Calculated properties

With SevenNet-0+D3(BJ) (machine-learned potential), we obtain for HfPtS4 [P2/m, #10] ((100) biaxial strain, ε = -0.75%) (remark: without LO-TO splitting) an ω_max(Γ) of 342 cm-1. With PBE, we obtain for La2Ge [P63/mmc, #194] a crystal density of 6.804 g/cm³, a mean distance to the closest neighbouring atom of 3.208 Å, a cell parameter a of 5.383 Å, a lattice constant c of 6.817 Å and an average nearest-neighbor distance at the 11-coordinate Ge site of 3.401 Å.